First-principles data

With r²SCAN, from the optical spectrum, we obtain for Ta₂CSe₂ (No. 164) a free-carrier plasma frequency ωp of 3.24 eV. With r²SCAN+rVV10, from the optical spectrum, we obtain for HgTaS2 (Pbcm) a free-carrier plasma frequency ωp of 3.27 eV.